{"formula": "Mo3STe5", "sg": "P3m1", "xc": "HSE", "theoretical E_gap [eV]": 0.00}
{"formula": "MoP5Ta2Ti2", "sg": "P-6m2", "xc": "AM05", "theoretical E_gap [eV]": 0.00}
{"formula": "InScSeTe2", "sg": "R-3m", "xc": "optPBE-vdW", "remark": "doubtful: the gap is so narrow that the bands may be crossed or inverted", "theoretical direct band gap [eV]": 0.743}
{"formula": "S2Se3TeZn6", "sg": "P1", "case": "+0.75% uniaxial strain along [001]", "xc": "r²SCAN", "softest optical mode frequency at q = 0 (negative if unstable) [cm-1]": 56.93, "direction-averaged optical dielectric constant": 6.375, "directionally averaged long-wavelength refractive index": 2.525}
{"formula": "O6SnSr2Zr", "sg": "C2/m", "xc": "rigid-ion Morse (force field)", "bulk modulus [GPa]": 156}
{"formula": "NbNi2TiZn2", "sg": "P-3m1", "case": "-1% uniaxial strain along [1-100]", "xc": "rMS-RPBEl", "theoretical E_gap [eV]": 0.00}
{"formula": "güggenite (Cu2MgO3)", "xc": "DFT-LDA", "remark": "doubtful: it includes the strain energy of another functional's geometry", "formation energy per atom [eV atom⁻¹]": -1.40}
{"formula": "In2AlAs3", "sg": "P3m1", "case": "on the lattice of In2AlP3", "xc": "HSE", "theoretical direct band gap [eV]": 1.652}
{"formula": "Se4Ta", "sg": "P4/mcc", "xc": "GGA-PBEsol", "remark": "without LO-TO splitting", "ω_max(Γ) [cm-1]": 229}
{"formula": "ZrTiNbN3", "sg": "I4mm", "xc": "HSE12s", "mean atomic volume [Å3/atom]": 10.6}
{"formula": "AgCuMgSnTe4", "sg": "I-4", "xc": "MACE-MPA-0 (machine-learned potential)", "remark": "without LO-TO splitting", "ω_max(Γ) [cm-1]": 225}
{"formula": "CInMo2", "sg": "P-6m2", "xc": "HSE", "electronic density of states near the Fermi level (within about 0.2 eV) [states/eV per atom]": 0.407, "mean Fermi speed [10⁵ m/s]": 5.055}